Task: estimate the HSE06 ΔSCF on r²SCAN+rVV10 geometries result for a surface O atom (bonded to Si, and to Hf of the adsorbate; 0.4 Å below the adsorbate-free surface's top heavy atom) beside the adsorbed product of the step Hf-O-H* + HfCl4 → Hf-O-HfCl3* + HCl (earlier: HfCl4 binds at O-H and loses Cl as HCl, then H2O replaces the grafted group's Cl with OH, releasing HCl (three times)) on α-cristobalite SiO2(101) with 4.9 single silanols per nm² (coverage 0.61 per nm²) (remark: its lab check passed, but had no case like this; the product may have lower forms).
Answer: core-level O 1s binding energy (from the vacuum level of the adsorbate-free surface, calibrated to one measured line) 537.35 eV and core-level O 1s binding-energy shift (relative to the substrate's own line) -0.60 eV